First-principles data

ZrCoGe₂Si₂ (C2) / PBE / D(E) averaged from about 0.2 eV below to about 0.2 eV above E_F 0.594 states/eV per atom
RhCuAl₂ (Fm3̄m) / optB88-vdW / D(E) averaged from about 0.2 eV below to about 0.2 eV above E_F 0.356 states/eV per atom / mean Fermi velocity ⟨v_F⟩ 8.502 10⁵ m/s
cadmium zirconate (CdZrO₃) (Pm3̄m), cell parameters taken from CaZrO₃ / LDA / D(E) averaged from about 0.2 eV below to about 0.2 eV above E_F 0.254 states/eV per atom
TiSSe (P3m1) / LDA / D(E) averaged from about 0.2 eV below to about 0.2 eV above E_F 0.272 states/eV per atom / mean Fermi velocity ⟨v_F⟩ 3.691 10⁵ m/s
Sc₂SeTe₂ (P6̄m2), (0001) plane strained biaxially by +2%, remaining dimensions unchanged / PBE (remark: doubtful) / D(E) averaged from about 0.2 eV below to about 0.2 eV above E_F 0.056 states/eV per atom
Sn3Sb2 (Pn-3m) / r2SCAN (remark: doubtful: the k-mesh, or the interpolation on it, may be too coarse) / D(E) averaged from about 0.2 eV below to about 0.2 eV above E_F 0.329 states/eV per atom
PtAgCuAl (Pmmm), ε = +3.6% along [001], all other strain components zero / PBEsol / D(E) averaged from about 0.2 eV below to about 0.2 eV above E_F 0.379 states/eV per atom
Ti₂NbVN₄ (C2/m), ε_biax = -0.8% in the (100) plane / r2SCAN / D(E) averaged from about 0.2 eV below to about 0.2 eV above E_F 0.449 states/eV per atom / E_strained − E_unstrained 2.097 meV per atom / half-trace of the in-plane stress tensor (compression negative) -4.253 GPa
SnGe₇Si₂ (R3m), ε_biax = -2% in the (0001) plane / GFN1-xTB (tight binding) / D(E) averaged from about 0.2 eV below to about 0.2 eV above E_F 0.081 states/eV per atom
Co₂Au₃In₃ (P3m1), -3% axial strain in the [0001] direction / LDA / D(E) averaged from about 0.2 eV below to about 0.2 eV above E_F 0.513 states/eV per atom / degree of spin polarisation around E_F -25.36 % / highest spin moment of any atom 1.595 Bohr magnetons / σ (uniaxial, tension positive) -1.087 GPa
ScGd (Pm-3m), on the lattice of AgGd / LDA / D(E) averaged from about 0.2 eV below to about 0.2 eV above E_F 1.358 states/eV per atom / mean Fermi velocity ⟨v_F⟩ 3.335 10⁵ m/s / degree of spin polarisation around E_F 1.69 % / highest spin moment of any atom 6.839 Bohr magnetons
W₂NbGe₂Si₄ (C2/m) / PBEsol / D(E) averaged from about 0.2 eV below to about 0.2 eV above E_F 0.285 states/eV per atom